Calculated properties

Al<sub>2</sub>Cu (No. 140) (C16-type, sheared along [001] on the (110) plane, remaining stresses relaxed to zero) was studied in DFT-r2SCAN (remark: not checked against measurements; the structure may change to another form before the highest stress; in r2SCAN an instability sets in before the peak), where its engineering shear strain at the peak stress equals 35 %.
the surface reaction Si<sub>3</sub>H<sub>8</sub>* → SiH<sub>3</sub>SiHSiH<sub>3</sub>* + H* over PtSi(011), Si-terminated, axes b < a < c, with a preadsorbed F density of 5.1 per nm² (supercell area of 1.58 nm²) was studied in RPBE//rev-vdW-DF2, where its reverse activation barrier from the separately adsorbed products equals 0.23 eV.
the reaction SiH<sub>2</sub>I<sub>2</sub>* → SiH<sub>2</sub>I* + I* on Si-terminated tetragonal MoSi<sub>2</sub>(112) precovered with 1.8 C<sub>6</sub>H<sub>6</sub> per nm² (supercell area of 1.65 nm²) was studied in harmonic transition-state theory on optB88-vdW//rev-vdW-DF2 (remark: the same calculation in rev-vdW-DF2 missed its lab check on clean surfaces' barriers), where its log10 of the forward rate constant in s⁻¹ (200 °C) equals 8.4, its log10 of the forward rate constant in s⁻¹ (300 °C) equals 9.1, its log10 of the forward rate constant in s⁻¹ (400 °C) equals 9.6 and its log10 of the reaction probability per collision from the gas (300 °C, if the layer doesn't block it) equals -0.6.
Within binary-encounter-Bethe (BEB) theory on Hartree-Fock orbitals with an ωB97M-V threshold, gaseous FeCpCl(CO)2 (name: dicarbonylchloro(cyclopentadienyl)iron) (remark: not checked against measurements) is found to have an electron-impact ionization rate coefficient (Maxwellian electrons, kT = 2 eV) of 6e-16 m³/s, an electron-impact ionization rate coefficient (Maxwellian electrons, kT = 3 eV) of 4.3e-15 m³/s, an electron-impact ionization rate coefficient (Maxwellian electrons, kT = 5 eV) of 2.6e-14 m³/s and an electron-impact ionization rate coefficient (Maxwellian electrons, kT = 10 eV) of 1.3e-13 m³/s.
SiI<sub>2</sub>/HfSi(210) (Si termination, lattice parameters b < c < a) was studied in detailed balance with unit sticking on rev-vdW-DF2 (remark: this method missed its lab check on binding energies), where its log10 of the desorption rate constant in s⁻¹ (200 °C) equals -16.2, its log10 of the desorption rate constant in s⁻¹ (300 °C) equals -10.4 and its log10 of the desorption rate constant in s⁻¹ (400 °C) equals -6.4.
Within rev-vdW-DF2, the elementary step Me-amd_ads + H<sub>2</sub>O_ads → HMe-amd_ads + OH_ads on the (0001) facet of Co (HMe-amd: N,N'-dimethylacetamidine, Me-amd: N,N'-dimethylacetamidinate) (remark: this method missed its lab check) is found to have an activation barrier from the separately adsorbed reactants of 0.26 eV.
A hydroxyl's O at interstitial H (charge -1; with two electrons trapped on metals) in amorphous Ga-Zn oxide (Ga:Zn = 1:1) was studied in HSE06 ΔSCF on r²SCAN geometries (remark: a learned potential made the glass; without the cell's charged background, about 0.2 eV higher per unit of positive charge; some sites may ionize in a larger cell; most sites include a lasting rearrangement of the glass), where its core-level O 1s binding-energy shift (relative to its element's mean in the defect-free film, mean over the 6 sites where it's bonded to 3 Zn) equals 0.60 eV.
polar orthorhombic (Pca21) HfO2 with Gd on 6.25% of the cation sites and compensating vacancies on 1.56% of the O sites ((001) film at +1% biaxial strain, one quasi-random Hf30Gd2O63 cell, uniform polarization reversal with the polar and spacer layers swapping roles) was studied in DFT-PBEsol (remark: the same calculation in r2SCAN+rVV10 missed its lab check; real films switch at far lower fields), where its intrinsic coercive field from the path's steepest slope (forward) equals 18.0 MV/cm and its intrinsic coercive field from the path's steepest slope (backward) equals 18.4 MV/cm.
Within LAK on r²SCAN geometries, GaAlAs<sub>2</sub> (space group P-4m2) in which Si replaces 3.12% of the Ga atoms (3.4×10²⁰ cm⁻³) (chemically ordered alloy, periodic neutral impurities, r2SCAN lattice of the undoped host, spin-orbit coupling neglected) (remark: not checked against measurements) is found to have a number of free electrons per dopant of 1.
Within RPBE on rescaled r²SCAN geometries, a free-standing 0.79 nm diameter [110] nanowire of Al3Hf (I4/mmm) (D022 structure, 16 atoms per repeat, as Al12Hf4, 300 K, current along the wire) (remark: not checked against measurements; very sensitive to the Fermi level; run without spin, though it may be magnetic) is found to have a ballistic conductance (Fermi level shifted by -0.2 eV) of 4.30 G₀, a ballistic conductance (Fermi level shifted by -0.1 eV) of 3.37 G₀, a ballistic conductance (Fermi level shifted by +0.1 eV) of 1.57 G₀ and a ballistic conductance (Fermi level shifted by +0.2 eV) of 2.38 G₀.
Within HSE06 ΔSCF on r²SCAN+rVV10 geometries, a Cl atom (bonded to Mo; Cl-Mo 2.29 Å) of intact adsorbed MoOCl4 on pristine (-111) facet of m-ZrO<sub>2</sub> (coverage 0.75 × 10¹⁴ cm⁻²) (remark: its lab check passed, but had no case like this; partly dissociated, with a bond stretched by over 18%; less sure, as electrons probably drifted into a level that the hole pulls down) is found to have a core-level Cl 2p3/2 binding energy (from the vacuum level of the adsorbate-free surface, calibrated to one measured line) of 203.70 eV.
The 60 In atoms in amorphous oxide with a metal composition of In:Ga:Zn = 10:1:1 (defect-free, melt-quenched sample 5) was studied in LAK on r²SCAN geometries (remark: such values missed their lab check, which had only other elements; a learned potential made the glass), where its mean size of the quadrupole coupling C_Q of ¹¹⁵In (over all) equals 195 MHz, its mean size of the quadrupole coupling C_Q of ¹¹⁵In (over the 31 bonded to 5 O) equals 209 MHz and its mean size of the quadrupole coupling C_Q of ¹¹⁵In (over the 29 bonded to 6 O) equals 181 MHz.
Within RPBE//r²SCAN+rVV10, the reaction 1/2 N2(g) → N(surface) on clean Ru(10-10) surface after uptake of 4.4 N atoms/nm² (0.92 nm² supercell) (remark: r2SCAN+rVV10 missed its lab check; r2SCAN+rVV10's magnetism here may be an artefact) is found to have a mean reaction energy (from zero up to this coverage) of -0.34 eV and a mean reaction energy (from 2.2 per nm² up to this coverage) of -0.36 eV.
Within transition-state theory on HSE06-D3(BJ)//r²SCAN+rVV10, the etch step NF3(g) → 2 F (each on 1 Ti) + NF (on 1 O), with the surface's Ti-O and Ti-O parted (NF3 breaking its N-F bond) on bare anatase TiO<sub>2</sub> (001) slab (1.28 nm² supercell) (remark: not checked against measurements; the surface is metastable, as it has a lower form) is found to have a log10 of the rate of crossing the barrier in s⁻¹ (from the gas at 1 Torr, per free site, 25 °C) of -4.3, a log10 of the rate of crossing the barrier in s⁻¹ (from the gas at 1 Torr, per free site, 250 °C) of -2.0, a log10 of the rate of crossing the barrier in s⁻¹ (from the gas at 1 Torr, per free site, 600 °C) of -0.5, a log10 of the rate constant of crossing the barrier in s⁻¹ (from the adsorbed state, 25 °C) of 2.7, a log10 of the rate constant of crossing the barrier in s⁻¹ (from the adsorbed state, 250 °C) of 6.6 and a log10 of the rate constant of crossing the barrier in s⁻¹ (from the adsorbed state, 600 °C) of 8.8.
Within DFT (LDA), a bilayer of GaSe-type Ga2SeTe (Te-Ga-Ga-Se from the bottom) on ZrSe2 in AbC BaaB stacking (stacking listed bottom to top, anions in uppercase, layers strained to a common in-plane lattice constant) (remark: not checked against measurements; rough, as the gap is nearly or fully closed) is found to have an energy relative to AbC AccA stacking of 33.62 meV per unit cell, an interlayer spacing between the facing atomic planes of 3.183 Å, an electrostatic potential step (vacuum above minus below) of 44.8 mV, an interlayer shear mode of rigid layers of 10.2 cm-1 and an interlayer breathing mode of rigid layers of 28.2 cm-1.
Within r²SCAN on r²SCAN+rVV10 geometries, a surface O atom (bonded to H and Zn, and to Ga of the adsorbate; 0.6 Å above the adsorbate-free surface's top heavy atom) beside the adsorbed product of the step O-H* + Ga(NMe2)3 → O-Ga(NMe2)2* + HNMe2 on hydroxylated wurtzite ZnO(0001), with 5.6 bridging OH per nm² (coverage 0.92 per nm²) (remark: the slab has an unscreened polarization field; the product may have lower forms) is found to have a Bader charge of O (ground state) of -1.28 e and a Bader charge of O (with the core hole, counting its charge) of -0.82 e.
Within ωB97X-D3(BJ), the transition state for gas-phase ligand exchange between Rh(CH<sub>2</sub>CHCH<sub>2</sub>)(CO)<sub>2</sub> and GeH<sub>4</sub> to give RhH(CO)<sub>2</sub> and GeH<sub>3</sub>CH<sub>2</sub>CHCH<sub>2</sub> (singlet PES, step 2/2) is found to have a magnitude of the imaginary frequency of 186 cm-1, a Rh-Ge distance (additional bond between the two reactants) of 2.63 Å, a Rh-Ge Mayer bond order (additional bond between the two reactants) of 0.40 and a total Hirshfeld charge on the first reactant's atoms of 0.09 e.
An ordered monolayer of the phosphonic acid C2H7O3P (R-PO(OH)2 → RPO3H* + ½ H2, R = ethyl) on bare Al(111) (3.63 molecules per nm², 1 per cell) was studied in BEEF-vdW on rev-vdW-DF2 geometries (remark: not checked against measurements), where its work function of the uncoated surface equals 4.29 eV.
2H-MoTe2 (P63/mmc) with Br on 1% of the Te sites (2.6×10²⁰ cm⁻³) (bulk layered crystal, periodic array of neutral dopants, at the undoped r2SCAN+rVV10 lattice, site symmetry m, no spin-orbit coupling) was studied in TASK on r²SCAN+rVV10 geometries (remark: not checked against measurements; another form is close in energy, and other methods may prefer it; other states lie between the host-like edges), where its computed gap between the doped cell's filled and empty bands (at the sampled k-points) equals 0.342 eV.
Zn on Ti's site in TiSi (Pnma) was studied in optB86b-vdW on r²SCAN geometries (remark: not checked against measurements), where its solution energy (against bulk Zn and bulk Ti) equals 3.17 eV.
Within RPBE on rescaled r²SCAN geometries, interstitial S in TiSi2 (Cmcm) (most stable site, S taken from S2 gas) (remark: not checked against measurements) is found to have a solution energy (without zero-point energy) of 4.17 eV and a solution energy (with zero-point energy from r2SCAN) of 4.23 eV.
Within PBEsol ΔSCF on HSE06 geometries, a Si atom (bonded to 1 N at 1.75 Å, 1 S at 2.16 Å and 2 Si at 2.34 to 2.36 Å; bonded to the added S; 1.2 Å into the Si from the interface) at a regular Si-Si bond with added S (charge 0; 0.9 Å into the Si from the interface) in a stack of nitrided Si(001)/SiO<sub>2</sub> stack (remark: atoms' shifts narrowly missed their lab check; one small model of the interface; the frozen core made Si's shifts 12% too large in test molecules) is found to have a core-level Si 2p binding-energy shift (relative to the mean line inside the Si without the defect) of 1.05 eV, an initial-state part of the Si 2p shift (relative to the mean line inside the Si without the defect) of 0.74 eV and a final-state (screening) part of the Si 2p shift (relative to the mean line inside the Si without the defect) of 0.31 eV.
Sn on Hf's site next to interstitial O in monoclinic HfO2 (P21/c) (charge +1, spin 1/2, about C1 symmetry, nucleus: O with 1 O at 1.37 Å, 2 Hf at 2.16 to 2.26 Å and 1 Sn at 2.40 Å, 1.37 Å from the atom with the most spin) was studied in DD-PBE0 on HSE06 geometries, where its isotropic ¹⁷O hyperfine coupling a equals -17.0 MHz, its axial ¹⁷O hyperfine coupling b (A∥ = a + 2b) equals -31.2 MHz, its quadrupole coupling eQVzz/h of ¹⁷O equals -15.4 MHz and its net spin on the atom (in its Voronoi cell) equals 0.154 electrons.
perovskite BaTiO3 with 2 Sr for Ba and 2 Hf for Ti in 8 formula units (one quasi-random cell, stress-free, space group Cm, pseudocubic axes a ≤ b ≤ c) was studied in PBEsol on r²SCAN+rVV10 geometries (remark: not checked against measurements), where its mean Born effective charge of O along a equals -2.99 e, its mean Born effective charge of O along b equals -2.99 e and its mean Born effective charge of O along c equals -2.80 e.